First-principles data

* ferroelectric orthorhombic HfO$_2$, +2% (100) biaxial strain, out-of-plane dimension fixed: r2SCAN meta-GGA mean distance to the nearest neighbour 2.083 Å, shortest distance from Hf to its first shell of neighbours 2.056 Å, longest distance from Hf to its first shell of neighbours 2.309 Å
* WGe$_2$ (space group I4/mmm, tetragonal), +1% strain along the [110] axis, no transverse cell relaxation: r2SCAN meta-GGA mean distance to the nearest neighbour 2.669 Å, shortest distance from W to its first shell of neighbours 2.699 Å, longest distance from W to its first shell of neighbours 2.763 Å
* In4GaP2Sb3 (space group R3m), +2% biaxial strain in the (0001) plane, other dimensions held: r2SCAN meta-GGA mean distance to the nearest neighbour 2.652 Å, shortest distance from Sb to its first shell of neighbours 2.725 Å, longest distance from Sb to its first shell of neighbours 2.862 Å
* delafossite CuAlO2 (space group R-3m), +1.6% uniaxial strain along [11-20], other dimensions held: r2SCAN meta-GGA mean distance to the nearest neighbour 1.873 Å, shortest distance from O to its first shell of neighbours 1.864 Å, longest distance from O to its first shell of neighbours 1.920 Å
* CuYSrSe$_3$ (space group Cmcm, orthorhombic), at the lattice parameters of BaYCuSe$_3$: HSE06 hybrid DFT mean distance to the nearest neighbour 2.674 Å, mean distance from the Sr site to its 6 nearest neighbours 3.240 Å
* Cu3Si2 (space group R-3m), +3.38% shear strain between [0001] and [1-100]: r2SCAN meta-GGA mean distance to the nearest neighbour 2.451 Å, shortest distance from Cu to its first shell of neighbours 2.440 Å, longest distance from Cu to its first shell of neighbours 2.681 Å
* CdTe, applied [001]–[110] shear of +1.12%: r2SCAN meta-GGA mean distance to the nearest neighbour 2.837 Å, shortest distance from Cd to its first shell of neighbours 2.837 Å, longest distance from Cd to its first shell of neighbours 2.843 Å
* Zn$_3$Mg$_2$S$_3$Te$_2$ (space group R3m, rhombohedral), +2% strain along the [1$\bar{1}$00] axis, no transverse cell relaxation: HSE06 hybrid DFT mean distance to the nearest neighbour 2.458 Å, shortest distance from Mg to its first shell of neighbours 2.479 Å, longest distance from Mg to its first shell of neighbours 2.505 Å